{"compound": "La-Cu-Al compound La2Cu2Al", "space_group": "Immm, #71", "method": "DFT-r2SCAN", "plasma frequency [eV]": 3.83, "root-mean-square Fermi velocity [×10⁵ m/s]": 3.52, "bulk resistivity × electron mean free path [×10⁻¹⁶ Ω m²]": 12.7, "minimum plasma frequency [eV]": 3.30, "max. plasma freq. [eV]": 4.39, "ρλ product along the best axis [×10⁻¹⁶ Ω m²]": 9.85}
{"compound": "Co-Ni compound CoNi5", "space_group": "P-6m2, #187", "method": "DFT-r2SCAN", "plasma frequency [eV]": 6.94, "root-mean-square Fermi velocity [×10⁵ m/s]": 4.04, "bulk resistivity × electron mean free path [×10⁻¹⁶ Ω m²]": 5.40, "minimum plasma frequency [eV]": 6.18, "max. plasma freq. [eV]": 7.29, "ρλ product along the best axis [×10⁻¹⁶ Ω m²]": 4.51}
{"compound": "Zr-Ni-Ga compound Zr3Ni6Ga2", "space_group": "Im-3m, #229", "method": "DFT-r2SCAN", "plasma frequency [eV]": 2.48, "root-mean-square Fermi velocity [×10⁵ m/s]": 1.93, "bulk resistivity × electron mean free path [×10⁻¹⁶ Ω m²]": 17.1}
{"compound": "Hf-Fe-Rh compound Hf3Fe2Rh", "space_group": "P4/mmm, #123", "method": "DFT-r2SCAN", "plasma frequency [eV]": 4.33, "root-mean-square Fermi velocity [×10⁵ m/s]": 5.10, "bulk resistivity × electron mean free path [×10⁻¹⁶ Ω m²]": 14.3, "minimum plasma frequency [eV]": 4.30, "max. plasma freq. [eV]": 4.38, "ρλ product along the best axis [×10⁻¹⁶ Ω m²]": 14.2}
{"compound": "CaYPt", "space_group": "P-62m", "method": "DFT-r2SCAN", "plasma frequency [eV]": 2.48, "root-mean-square Fermi velocity [×10⁵ m/s]": 2.42, "bulk resistivity × electron mean free path [×10⁻¹⁶ Ω m²]": 20.8, "minimum plasma frequency [eV]": 2.04, "max. plasma freq. [eV]": 3.17, "ρλ product along the best axis [×10⁻¹⁶ Ω m²]": 12.7}
{"compound": "strontium cobalt carbide (SrCoC)", "space_group": "P2_1/c, #14", "method": "DFT-r2SCAN", "plasma frequency [eV]": 1.31, "root-mean-square Fermi velocity [×10⁵ m/s]": 2.98, "bulk resistivity × electron mean free path [×10⁻¹⁶ Ω m²]": 92.6, "minimum plasma frequency [eV]": 0.67, "max. plasma freq. [eV]": 1.58, "ρλ product along the best axis [×10⁻¹⁶ Ω m²]": 65.4}
{"compound": "Sc-Al-Sn compound Sc2AlSn2", "space_group": "Immm, #71", "method": "DFT-r2SCAN", "plasma frequency [eV]": 4.27, "root-mean-square Fermi velocity [×10⁵ m/s]": 5.68, "bulk resistivity × electron mean free path [×10⁻¹⁶ Ω m²]": 16.1, "minimum plasma frequency [eV]": 2.83, "max. plasma freq. [eV]": 5.29, "ρλ product along the best axis [×10⁻¹⁶ Ω m²]": 12.0}
{"compound": "Ti4Co5Ni", "space_group": "P4/mmm", "method": "DFT-r2SCAN", "plasma frequency [eV]": 2.57, "root-mean-square Fermi velocity [×10⁵ m/s]": 2.52, "bulk resistivity × electron mean free path [×10⁻¹⁶ Ω m²]": 20.4, "minimum plasma frequency [eV]": 1.79, "max. plasma freq. [eV]": 2.88, "ρλ product along the best axis [×10⁻¹⁶ Ω m²]": 16.2}
{"compound": "magnesium platinum silicide (Mg2PtSi2)", "space_group": "P4/mbm, #127", "method": "DFT-r2SCAN", "plasma frequency [eV]": 3.95, "root-mean-square Fermi velocity [×10⁵ m/s]": 5.86, "bulk resistivity × electron mean free path [×10⁻¹⁶ Ω m²]": 20.5, "minimum plasma frequency [eV]": 2.80, "max. plasma freq. [eV]": 5.57, "ρλ product along the best axis [×10⁻¹⁶ Ω m²]": 10.5}
{"compound": "Sc-Ir-Al compound Sc3Ir4Al8", "space_group": "Fm-3m, #225", "method": "DFT-r2SCAN", "plasma frequency [eV]": 2.20, "root-mean-square Fermi velocity [×10⁵ m/s]": 2.54, "bulk resistivity × electron mean free path [×10⁻¹⁶ Ω m²]": 28.1}
{"compound": "Rh10GeAs4", "space_group": "R-3m", "method": "DFT-r2SCAN", "plasma frequency [eV]": 6.06, "root-mean-square Fermi velocity [×10⁵ m/s]": 7.39, "bulk resistivity × electron mean free path [×10⁻¹⁶ Ω m²]": 10.1, "minimum plasma frequency [eV]": 5.73, "max. plasma freq. [eV]": 6.22, "ρλ product along the best axis [×10⁻¹⁶ Ω m²]": 9.44}
{"compound": "Pt-Bi compound Pt7Bi", "space_group": "Fm-3m, #225", "method": "DFT-r2SCAN", "plasma frequency [eV]": 3.73, "root-mean-square Fermi velocity [×10⁵ m/s]": 2.63, "bulk resistivity × electron mean free path [×10⁻¹⁶ Ω m²]": 10.3}